Computed values

Formula & Case & Theory & Remark & Volume per cation site (at the transition state) [Å³] & Computed band gap (at the transition state) [eV] \\
\hline
polar orthorhombic (Pca21) Hf$_{0.5}$Zr$_{0.5}$O$_{2}$ with Ti on 6.25% of the cation sites & (111) film with ε$_{xx}$ = ε$_{yy}$ = -1% in the film plane, one Hf$_{15}$Zr$_{15}$Ti$_{2}$O$_{64}$ SQS supercell, homogeneous reversal, former spacer layers carrying the polarization afterwards and former polar layers acting as spacers & r2SCAN+rVV10 & another path to the same state is lower & 34.24 & 3.81 \\